First-principles data

crystal, space group, method, remark, highest phonon wavenumber at q = 0 (without LO–TO splitting) [cm^-1]
Ta₄WVC₆, P3m1, PET-OMAD-S (machine-learned potential), without LO-TO splitting, 708